At the r2SCAN+rVV10 level, a rutile TiO₂ supercell (8 formula units) containing 2 interstitial H plus 2 La substituting for Ti (lowest arrangement found, stress-free, space group P-1, the ideal rutile cell's axes a ≤ b) (remark: this method missed its lab check; the rutile cell is probably only metastable; the rutile cell is partly reconstructed; functionals disagree on whether it's polar; undoped rutile TiO2 comes out much too soft) shows a ratio of the soft-mode dielectric strength to the ionic permittivity along b of 0.17.